Simulation summary

| Compound | Case | Theory | Remark | Result |
|---|---|---|---|---|
| non-crystalline In-Ga oxide of metal composition In:Ga = 1:2 | metal atom (of those within 4 Å) whose 1s level changes most at interstitial H (charge +1) | r²SCAN ΔSCF | not checked against measurements; a learned potential made the glass; some sites aren't minima in HSE06; some sites include a lasting rearrangement of the glass | scatter (1σ) of the core-level In 3d binding-energy shift (over 11 sites where that is In) 0.27 eV |
| non-crystalline In-Zn oxide of metal composition In:Zn = 2:1 | nearest metal to an H on metal at an O vacancy holding one H (charge +1) | HSE06 ΔSCF on r²SCAN geometries | not checked against measurements; a learned potential made the glass; some sites aren't minima in HSE06; some sites include a lasting rearrangement of the glass | scatter (1σ) of the core-level In 3d binding-energy shift (over 17 sites where that is In) 0.27 eV |